## AlH$_{2}$(N(CH$_{3}$)$_{2}$)(ads) → AlH(N(CH$_{3}$)$_{2}$)(ads) + H(ads) on Mo(110)
RPBE//rev-vdW-DF2 results
remark: this method puts whole depositions too far uphill; a bond is so stretched that an adsorbate may be little more than its pieces
surface reaction energy ΔE, each adsorbate in its own cell: -0.20 eV

## bare Ru(0001) surface, reaction MoCl5 → MoCl4* + Cl* at a full inhibitor layer of bis(dimethylamino)dimethylsilane (bound by SiMe2(NMe2)2 → SiC6H17N2* + ½ H2; 1.9 per nm²), cell footprint 1.57 nm²
r2SCAN+rVV10 results
remark: not checked against measurements; the inhibitors move aside, over an unknown barrier
reaction energy to the adsorbed products, relative to the separated reactants: -4.76 eV

## H-terminated Si(001)-(2×1) except at the reaction site, reaction GaCl3(g) → GaCl2* + Cl* (dissociative adsorption) at the two atoms of one dimer (bare Si and bare Si), cell cross-section 2.36 nm² parallel to the surface
HSE06-D3(BJ)//r2SCAN+rVV10 results
remark: not checked against measurements
reaction energy ΔE, separated reactants → product: -2.99 eV

## SiO$_{2}$ with an amorphous structure, reaction Si-O + H2 → Si-H + H-O of one molecule with one Si-O bond, one representative site, d(Si–O) = 1.63 Å, ∠Si–O–Si = 128°, attacked Si bound to 4 O, leaving O to 2 Si
rev-vdW-DF2 on r2SCAN+rVV10 geometries results
remark: the same calculation in r2SCAN+rVV10 missed its lab check on reaction energies; a learned potential made the glass
energy change on reaction, starting from the free gas and the gas-free glass (negative when favoured): 1.57 eV

## H$_{2}$* → 2 H* on F-precovered Ir(111) (13.6 F/nm²), 1.03 nm² of surface per periodic cell
RPBE//rev-vdW-DF2 results
remark: not checked against measurements
surface reaction energy ΔE, each adsorbate in its own cell: 0.02 eV

## the reaction Rh(acac)* + H* → Rh* + Hacac* on Rh(211), Hacac: acetylacetone (enol), acac: acetylacetonate
rev-vdW-DF2 results
remark: this method puts whole depositions too far uphill
surface reaction energy ΔE, each adsorbate in its own cell: 0.27 eV

## reaction H2* + Cl* → HCl* + H* on Al-terminated θ-CuAl2(001) precovered with 9.6 Cl per nm², 1.46 nm² of surface per periodic cell
RPBE//rev-vdW-DF2 results
remark: not checked against measurements; the surface itself rearranges; an adsorbed state may be short-lived; the layer has a lower arrangement that the search missed; may include a further rebuilding of the surface
surface reaction energy ΔE, each adsorbate in its own cell: 0.52 eV